DFT results

compound, symmetry, system, theory, remark, result
Ga4SbAs3, #17, -, r2SCAN+rVV10, -, V/N 23.9 Å³/atom
CaRhF5, #15, -, "r2SCAN, with faces that PET-OMat relaxed and DFT didn't", -, "nanoparticle formation energy at a size of 5 nm, from slabs relaxed only with a machine-learned interatomic potential -2.756 eV atom⁻¹"
Li5AgO3, #11, -, r²SCAN, -, net magnetic moment μ 0.00 μB/atom
zircon-type NdVO4, -, -, PBEsol, 4f moments left out, net magnetic moment μ 0.00 μB/atom
ScBeSi, I41md, (110) surface, r²SCAN, -, work function Φ 4.11 eV
ThBrF3, Pnma, -, r2SCAN+rVV10, -, heat of formation -3.83 eV atom⁻¹
(10-10)-oriented Ir5Ga surface, #193, -, r²SCAN, -, E_surf 2.36 J/m^2
SrSn2S3, #164, -, r²SCAN, -, V/N 25.9 Å³/atom